Calculations on a surface Hf atom (bonded to 6 O, and to N of the adsorbate; 0.9 Å below the adsorbate-free surface's top heavy atom) beside the adsorbed product of the step O-H* + O-Hf(NEtMe)3* → (O)2Hf(NEtMe)2* + HNEtMe (earlier: Hf(NEtMe)4 binds at O-H and loses NEtMe as HNEtMe) on hydroxylated monoclinic HfO₂(001) surface (7.6 bridging OH/nm²) (coverage 0.95 per nm²) with HSE06 ΔSCF on r2SCAN+rVV10 geometries (remark: its lab check passed, but had no case like this; the product may have lower forms; less sure for a transition metal in a compound) yield a ΔEB(Hf 4f7/2) relative to the substrate line of -0.04 eV.

With LC-ωPBE-D3(BJ)/SMD//B3LYP-D4, we obtain for the aqueous cleavage of the Si-N bond of Si(NHSiH3)3-NH2 (a cluster model of silicon nitride) by water (helped by NH4⁺) (3 further explicit waters, etchant at 1 mol/L, associative path) (remark: this method missed its lab check; the vibrations don't confirm a saddle) a Gibbs energy of activation for TS1 measured from the separated reactants (Si-O formation and H transfer, 25 °C) of 55.5 kJ mol⁻¹.

With optB88-vdW//r2SCAN+rVV10, we obtain for 1,3-dimethylimidazol-2-ylidene adsorbed on bare molybdenum(110) (1.12 nm² cell) (remark: not checked against measurements) a molecular E_ads, negative for exothermic adsorption of -3.25 eV.

Calculations on the reaction Ru(C6H6)(chd)* → Ru(cyclo[CCHCHCHCHCH])(chd)* + H* on Ru(0001) precovered with 7.5 NH per nm² (1.59 nm² cell, chd: 1,3-cyclohexadiene) with rev-vdW-DF2 yield a stretched C-H bond length in the TS geometry (bond breaking) of 1.29 Å, a ν‡ (magnitude of the imaginary frequency, fixed slab) of 145 cm-1, a net charge on the adsorbate at the saddle point (Bader partitioning) of -0.19 e and a zero-point energy correction to the forward activation energy of -0.15 eV.

With PBEsol on HSE06 geometries, we obtain for Mn substituting for Zn in ZnO (charge +2, spin 3/2, about Cs symmetry, nucleus: Mn with 4 O at 1.77 to 1.82 Å, part of the defect and with the most spin) a local spin population from Voronoi analysis of 2.622 electrons.

With BEEF-vdW on rescaled rev-vdW-DF2 geometries, we obtain for Sc in place of one Al atom 4.9 Å below the Al/Sc-terminated Al3Sc(111) surface (remark: the same calculation in rev-vdW-DF2 missed its lab check on pure metals) an E_sub (Sc replacing Al, solid Sc and Al as references) of 0.78 eV.

Calculations on the gas-phase reaction SbF3 + NH3 → SbF2(NH2) + HF with PBE0-D3(BJ) (remark: not checked against measurements; the saddle lies below the separated products; the barrier from the reactants' complex may be much higher) yield an enthalpy of activation at 298 K (one step, relative to separated reactants) of 20.8 kJ mol⁻¹ and an entropy of activation at 298 K and 1 bar (elementary step, from separated reactants) of -141 J/(mol K).

With r2SCAN+rVV10, we obtain for the etch step *Al + *OH + HF(g) → *Al-F + H2O(g) (HF turning OH into H2O) on AlN(101̄0) with coadsorbed OH (one on each surface Al) and H (one on each surface N) (0.93 nm² cell) (remark: not checked against measurements; the surface is metastable, as it has a lower form) a reactant adsorption energy (negative if bound) of -0.80 eV, an E_rxn (non-interacting products minus non-interacting reactants) of -0.43 eV, an energy of reaction for the most favourable site examined, with reactants and products at infinite separation of -0.43 eV, an energy of the adsorbed products relative to the separated reactants of -0.92 eV and a desorption energy of the gas-phase product of 0.49 eV.

Calculations on the gas-phase dissociative ionization e⁻ + InMe2(OCH2CF3) → InMe(OCH2CF3)⁺ + CH3 + 2 e⁻ with PBE0-D3(BJ)//ωB97X-D3(BJ) (remark: not checked against measurements) yield a 0 K thermochemical limit for the reaction of 9.17 eV.

Calculations on an ordered monolayer of the phosphonic acid C10H6F17O3P (R-PO(OH)2 → RPO3H* + H*, R = 1H,1H,2H,2H-perfluorodecyl, H* on a surface anion) on pristine α-Al₂O₃(0001) (2.56 molecules per nm², 1 per cell) with rev-vdW-DF2 (remark: this kind of calculation missed its lab check; protons moved, so the layer isn't quite the equation's product; includes a rearrangement of the surface) yield a height of the monolayer's topmost atom above that of the uncoated surface, excluding hydrogen atoms of 12.7 Å.

Calculations on an O atom (bonded to 1 In and 2 Ga; 3.98 Å from the defect) at an O vacancy holding two H (charge +2; as one H on metal and a hydroxyl; the missing O was bonded to 2 In and 1 Ga; nearest metals Ga at 1.7 Å, In at 2.0 Å, In at 2.4 Å, Ga at 3.3 Å and Zn at 3.8 Å) in amorphous InGaZnO4 of low density (4.75 g/cm³) with HSE06 on r2SCAN geometries (remark: such values missed their lab check; a learned potential made the glass) yield a ¹⁷O quadrupolar coupling constant C_Q of 5.30 MHz.

Calculations on the first intermediate in the aqueous cleavage of the Si-Si bond of SiH2-SiH2 in the ring SiH2(SiH2)3 (a cluster model of amorphous silicon) by HF (3 further explicit waters, etchant at 1 mol/L, associative path; at this point: adduct) with B3LYP-D4/C-PCM yield a r(Si–Si_leaving) of 2.526 Å, a new Si–F bond length of 1.858 Å and an angle subtended at the central atom by the added group and the leaving group of 174 deg.